Calculated properties

At the LAK on r²SCAN geometries level, an O atom (bonded to 1 In, 1 Ga and 2 Zn; 3.72 Å from the defect) at interstitial H (charge +1; as a hydroxyl; nearest metals Ga at 2.4 Å, Zn at 2.5 Å, Ga at 2.5 Å, Ga at 2.8 Å and In at 2.9 Å) in In-Ga-Zn oxide (amorphous, 2:2:1 metal atomic ratio) (remark: such values missed their lab check; a learned potential made the glass; includes a lasting rearrangement of the glass; the sign means little, as η is near 1) shows a C_Q(¹⁷O) of -1.32 MHz.
At the HSE06 on r²SCAN geometries level, an O atom (bonded to 2 In and 1 Ga; 1.80 Å from the defect) at interstitial H (charge +1; as a hydroxyl; nearest metals Zn at 2.5 Å, In at 2.6 Å, Ga at 2.6 Å, In at 2.7 Å and In at 3.0 Å) in In-Ga-Zn oxide (amorphous, 4:1:1 metal atomic ratio) (remark: such values missed their lab check; a learned potential made the glass) shows a C_Q(¹⁷O) of -3.01 MHz.
According to r2SCAN meta-GGA, an O atom (bonded to 1 In and 3 Zn; 2.81 Å from the defect) at interstitial H (charge -1; as H on metal; nearest metals Zn at 1.7 Å, Zn at 1.8 Å, In at 2.7 Å, Zn at 2.7 Å and Zn at 2.9 Å) in amorphous In-Zn mixed oxide with a molar In-to-Zn ratio of 1:3 (remark: such values missed their lab check; a learned potential made the glass; usually not the lowest form at this charge) has a C_Q(¹⁷O) of 1.63 MHz and an EFG asymmetry parameter η of 0.13.
At the HSE06 on r²SCAN geometries level, an O atom (neighbours Ga at 1.87 Å (which has 4 O), In at 2.09 Å (6 O), Zn at 2.12 Å (4 O), In at 2.29 Å (6 O); 3.66 Å from the defect) at interstitial H (charge -1; as H on metal; nearest metals Ga at 1.6 Å, Zn at 2.1 Å, Ga at 2.6 Å, Zn at 2.7 Å and Ga at 3.1 Å) in In-Ga-Zn oxide (amorphous, 1:1:2 metal atomic ratio) (remark: such values missed their lab check; a learned potential made the glass; usually not the lowest form at this charge) shows a C_Q(¹⁷O) of 2.63 MHz and an EFG asymmetry parameter η of 0.74.
According to r2SCAN meta-GGA, an O atom (bonded to 1 In and 2 Ga at 1.85 to 2.09 Å) in In-Ga-Zn oxide (amorphous, 2:3:1 metal atomic ratio) (quenched, defect-free, sample ID 2) (remark: such values missed their lab check; a learned potential made the glass) has a C_Q(¹⁷O) of 5.04 MHz and an EFG asymmetry parameter η of 0.27.
According to HSE06 on r²SCAN geometries, an O atom (bonded to 3 In; to 2 In and 1 Ga without the defect; 2.54 Å from the defect) at interstitial H (charge -1; as a hydroxyl; nearest metals Zn at 2.6 Å, Zn at 2.7 Å, Zn at 2.8 Å, In at 2.9 Å and In at 3.3 Å) in amorphous InGaZnO4 (cooled at 270 K/ps) (remark: such values missed their lab check; a learned potential made the glass; metals trap two of the electrons, and in HSE06 such forms are almost never as stable as charge +1; includes a lasting rearrangement of the glass) has a C_Q(¹⁷O) of 5.41 MHz.
At the r2SCAN meta-GGA level, an O atom (bonded to 1 Ga and 2 Zn; 3.39 Å from the defect) at an O vacancy holding one H (charge -1; as H on metal; the missing O was bonded to 4 Zn; nearest metals Zn at 1.4 Å, Zn at 1.6 Å, Zn at 1.8 Å, Zn at 2.2 Å and Zn at 3.6 Å) in amorphous Ga-Zn mixed oxide with a molar Ga-to-Zn ratio of 1:5 (remark: such values missed their lab check; a learned potential made the glass; metals trap two of the electrons, and in HSE06 such forms are almost never as stable as charge +1) shows a C_Q(¹⁷O) of 4.21 MHz and an EFG asymmetry parameter η of 0.63.
According to HSE06 on r²SCAN geometries, an O atom (bonded to 1 In, 1 Ga and 1 Zn; 3.68 Å from the defect) at an O vacancy holding one H (charge +1; as H on metal; the missing O was bonded to 2 In and 1 Ga; nearest metals Ga at 1.6 Å, In at 2.1 Å, In at 2.9 Å, In at 3.1 Å and Ga at 3.2 Å) in In-Ga-Zn oxide (amorphous, 4:2:3 metal atomic ratio) (remark: such values missed their lab check; a learned potential made the glass) has a C_Q(¹⁷O) of 4.97 MHz.